DFT results

Q: What does r²SCAN give for ZnPdF₆ (10-11) in R-3 (terminated by half a layer of Zn, with F beneath)?
A: The filled surface states above valence top is 0.88 eV and the tensile surface stress averaged over directions is -1.1 N/m.

Task: estimate the r2SCAN with HSE06 band edges result for Cl on O's site in Ca11Al14O32 in C2 (site 4c at 0.22 0.3 0.63) (remark: further charges may be stable).
Answer: transition level above valence band (+1/-1) 4.10 eV and transition level below conduction band (+1/-1) 0.79 eV

Task: estimate the HSE06 result for PtGeSeS₂ (100) in C2/m (S-terminated, with PtS beneath, from the bulk band edges).
Answer: ionization potential 6.25 eV

Task: estimate the r2SCAN with HSE06 band edges result for In on Zn's site in zinc-blende ZnSe in F-43m.
Answer: transition level above valence band (+1/0) 2.40 eV and transition level below conduction band (+1/0) 0.02 eV
When ZnSe (F-43m) is measured, the defect level below the conduction band is 29 meV (for In, donor, cation site) and the defect level below the conduction band is 28.9 meV, or 0.0289 eV (for In, donor).

Q: What does HSE06 give for La₃SiN₄F (010) in Pnma (La-terminated, with N beneath, from the bulk band edges)?
A: The electron affinity is -0.30 eV.

Task: estimate the HSE06 result for a statistically disordered mixed crystal of ZnSe₀.₂₅₅S₀.₇₄₅ in F-43m.
Answer: calculated band gap 3.05 eV

Task: estimate the r²SCAN result for a dilute Cu solute in YbAuIn in P-62m (remark: it replaces Au).
Answer: heat of solution at saturation -0.20 eV and change of volume -6.9 Å³ per solute atom

Task: estimate the r²SCAN result for HfTaFe₄ (110) in F-43m (terminated by 2 Fe, with HfTaFe₂ beneath and, on the other side, HfTaFe₂-terminated, with 2 Fe beneath).
Answer: mean surface energy 2.81 J/m² and mean tensile surface stress averaged over directions 1.9 N/m